formula, case, theory, remark, smallest interatomic distance between non-bonded adsorbate F and surface Cl atoms [Å], largest-magnitude change in F-F bond length on adsorption (signed) [Å]
F2 adsorbed on silicon (100)-(2×1) terminated with one Cl per dimer atom, "coverage 0.85 per nm², intact", r2SCAN+rVV10, "at best metastable, as a reacted form is lower in r2SCAN+rVV10", 2.76, 0.017